compound  symmetry  experiment  theory  result
monoclinic LiTl₂TiCl₆  #12  -  r2SCAN+U+rVV10 shifted to the HSE06 gap  refractive index at 589 nm (at 35° from c) 2.00; refractive index at 589 nm (along b) 2.02; refractive index at 589 nm (at 37° from a) 2.03
triclinic Y₄Cu₆MnS₁₀  #2  -  r2SCAN shifted to the HSE06 gap  refractive index at 589 nm (at 28° from a) 3.02; refractive index at 589 nm (at 19° from b) 3.11; refractive index at 589 nm (at 38° from c) 3.15
FeScO3  P63/mmc  -  r2SCAN+U shifted to the HSE06 gap  refractive index at 589 nm (across c) 2.22; refractive index at 589 nm (along c) 2.18
monoclinic SrRh₂(SeO₃)₄  #10  -  r2SCAN shifted to the HSE06 gap  refractive index at 589 nm (at 43° from c) 2.07; refractive index at 589 nm (at 42° from a) 2.09; refractive index at 589 nm (along b) 2.14
triclinic ZnIn₃AsTe₄  #1  -  r2SCAN+rVV10 shifted to the HSE06 gap  refractive index at 589 nm (nearly perpendicular to the ab plane) 3.55; refractive index at 589 nm (at 11° from a) 3.59; refractive index at 589 nm (at 15° from b) 3.63
CsZnNpTe3  Cmcm  -  r2SCAN+rVV10 shifted to the HSE06 gap  refractive index at 589 nm (along a) 2.68; refractive index at 589 nm (along b) 2.56; refractive index at 589 nm (along c) 2.92
rhombohedral Mg₂ScPaS₆  #146  -  r2SCAN shifted to the HSE06 gap  refractive index at 589 nm (across c) 2.65; refractive index at 589 nm (along c) 2.68
Li4Sc3SbS8  R-3m  -  r2SCAN shifted to the HSE06 gap  refractive index at 589 nm (across c) 3.05; refractive index at 589 nm (along c) 2.65
monoclinic Rb₃Ho₂ErTe₆  #12  -  r2SCAN+rVV10 shifted to the HSE06 gap  refractive index at 589 nm (perpendicular to the ab plane) 2.56; refractive index at 589 nm (along a) 2.82; refractive index at 589 nm (along b) 2.82
monoclinic Cs₂BiInBr₆  #14  -  r2SCAN shifted to the HSE06 gap+SOC  refractive index at 589 nm (along a) 2.02; refractive index at 589 nm (along b) 2.13; refractive index at 589 nm (perpendicular to the ab plane) 2.45
trigonal Cs₃TlMo₂O₈  #164  -  r2SCAN shifted to the HSE06 gap  refractive index at 589 nm (across c) 1.90; refractive index at 589 nm (along c) 1.91
tetragonal Na₂CaTiO₄  #121  -  r2SCAN shifted to the HSE06 gap  refractive index at 589 nm (across c) 1.76; refractive index at 589 nm (along c) 1.71
CaZn(AsO4)(OH)  P212121  refractive index 1.763 (austinite, at 589 nm, middle principal value), refractive index 1.783 (austinite, at 589 nm, greatest principal value)  r2SCAN shifted to the HSE06 gap  refractive index at 589 nm (along a) 1.78; refractive index at 589 nm (along b) 1.77; refractive index at 589 nm (along c) 1.79
monoclinic CaLa₂PdO₆  #14  -  r2SCAN shifted to the HSE06 gap  refractive index at 589 nm (at 53° from c) 2.27; refractive index at 589 nm (at 18° from a) 2.29; refractive index at 589 nm (along b) 2.30
monoclinic Hg₂CdS₃  #9  -  r2SCAN+rVV10 shifted to the HSE06 gap  refractive index at 589 nm (at 3° from a) 2.71; refractive index at 589 nm (along b) 2.72; refractive index at 589 nm (nearly perpendicular to the ab plane) 2.73
trigonal LaCrIrO₆  #163  -  r2SCAN+U shifted to the HSE06 gap  refractive index at 589 nm (across c) 1.37; refractive index at 589 nm (along c) 2.33
CaIn2S4  P4122  -  r2SCAN shifted to the HSE06 gap  refractive index at 589 nm (across c) 2.68; refractive index at 589 nm (along c) 2.65
triclinic CaLa₄Cu₆S₁₀  #2  -  r2SCAN shifted to the HSE06 gap  refractive index at 589 nm (at 31° from a) 2.89; refractive index at 589 nm (at 45° from b) 2.99; refractive index at 589 nm (at 46° from b) 3.03
monoclinic tricalcium uranate (Ca₃UO₆)  #14  -  r2SCAN shifted to the HSE06 gap  refractive index at 589 nm (at 16° from c) 1.95; refractive index at 589 nm (along b) 1.96; refractive index at 589 nm (at 18° from a) 1.98
SrMnHfN3  P21/m  -  r2SCAN shifted to the HSE06 gap  refractive index at 589 nm (at 26° from a) 2.52; refractive index at 589 nm (at 40° from c) 3.68; refractive index at 589 nm (along b) 4.18
C22H22Ag2N8O6S2  P-1  -  r2SCAN+rVV10 shifted to the HSE06 gap  refractive index at 589 nm (at 54° from b) 1.70; refractive index at 589 nm (at 26° from c) 1.85; refractive index at 589 nm (at 24° from a) 1.97
orthorhombic NaGaF₄  #60  -  r2SCAN shifted to the HSE06 gap  refractive index at 589 nm (along a) 1.40; refractive index at 589 nm (along b) 1.40; refractive index at 589 nm (along c) 1.41
monoclinic KFe(SO₄)₂·H₂O  #11  refractive index 1.65 (krausite, at 589 nm, single value)  r2SCAN+U shifted to the HSE06 gap  refractive index at 589 nm (at 10° from c) 1.65; refractive index at 589 nm (nearly perpendicular to the bc plane) 1.71; refractive index at 589 nm (along b) 1.73
Na3TmBi2S6  C2/m  -  r2SCAN shifted to the HSE06 gap  refractive index at 589 nm (perpendicular to the ab plane) 2.66; refractive index at 589 nm (along a) 2.95; refractive index at 589 nm (along b) 2.95
orthorhombic C₃H₆MnN₄O₄  #29  -  r2SCAN+rVV10 shifted to the HSE06 gap  refractive index at 589 nm (along a) 1.72; refractive index at 589 nm (along b) 1.71; refractive index at 589 nm (along c) 1.56
AgCuO2  I4122  -  r2SCAN shifted to the HSE06 gap  refractive index at 589 nm (across c) 3.69; refractive index at 589 nm (along c) 3.95
NaErGeO4  Pnma  -  r2SCAN shifted to the HSE06 gap  refractive index at 589 nm (along a) 1.75; refractive index at 589 nm (along b) 1.73; refractive index at 589 nm (along c) 1.74
NaLaPo2  R-3m  -  r2SCAN+rVV10 shifted to the HSE06 gap  refractive index at 589 nm (across c) 3.33; refractive index at 589 nm (along c) 3.04
trigonal TlPbVCl₆  #149  -  r2SCAN+U+rVV10 shifted to the HSE06 gap  refractive index at 589 nm (across c) 2.04; refractive index at 589 nm (along c) 1.92
NiRuS4  P21/c  -  r2SCAN shifted to the HSE06 gap  refractive index at 589 nm (at 22° from a) 3.79; refractive index at 589 nm (at 43° from b) 3.98; refractive index at 589 nm (at 49° from c) 4.18
orthorhombic Mg₃MnO₄  #47  -  r2SCAN+U shifted to the HSE06 gap  refractive index at 589 nm (along a) 1.81; refractive index at 589 nm (along b) 1.83; refractive index at 589 nm (along c) 1.82
rhombohedral arsenic tritelluride  -  As2Te3 (phase not stated): refractive index 3.8 (film, wavelength 1-8 um)  r2SCAN+rVV10 shifted to the HSE06 gap  refractive index at 589 nm (across c) 5.07; refractive index at 589 nm (along c) 6.07